DFT results

Crystal	Space group	Functional	Formation energy per atom [eV atom⁻¹]
Ru3Cu3Al2	No. 166	PBEsol	-0.09